The (100) surface of Au3In in Pmmn (4.7 Å film) was studied in revPBE+D3, where its density of states N(E) averaged over approximately EF ± 0.2 eV equals 0.302 states/eV per atom.